{"compound": "bare a-InGaZnO4", "system": "C atom (bonded to 3 H and C; C-C 1.52 Å) of intact adsorbed AlMe2(OiPr), adsorbed at a surface density of 0.86 × 10¹⁴ per cm²", "method": "PBEsol ΔSCF on r2SCAN+rVV10 geometries", "remark": "its lab check passed, but had no case like this; one small patch, and a learned potential made the glass", "core-level C 1s binding energy (from the vacuum level of the adsorbate-free surface, calibrated to one measured line) [eV]": 289.96}